Calculated properties

LaAu7Zn5 (C2, monoclinic), point defect In_Au (next to 9 Au, 1 La and 4 Zn), 1/14 substitution; r2SCAN; substitutional energy: 0.03 eV
stannite copper zinc germanium sulfide (I-42m, tetragonal), point defect Ga_Ge, 1/5 substitution; PET-OMAD-S+D3(BJ) (machine-learned potential); substitutional energy: -0.78 eV